First-principles data

With r2SCAN+rVV10, we obtain for Cs$_{2}$HgSnS$_{4}$ (space group P$\bar{1}$, No. 2) a crystal elongation from the Wulff construction of 1.26, a flatness of the Wulff polyhedron of 1.2, a proportion of the equilibrium particle surface occupied by the dominant facet type of 27 %, a Wulff-shape surface energy Σγ_hkl A$_{hkl}$/ΣA_hkl of 0.21 J/m2, a ΔE$_{f}$ (5 nm particle) of -0.810 eV/atom and an equilibrium crystal shape (ECS) sphericity Ψ of 0.86.